{"formula": "TiSn2S6", "sg": "C2/m, #12", "xc": "rVV10", "GH [GPa]": 19.78, "isotropic Young's modulus in the Voigt–Reuss–Hill (VRH) scheme [GPa]": 50.24, "ν_VRH": 0.270}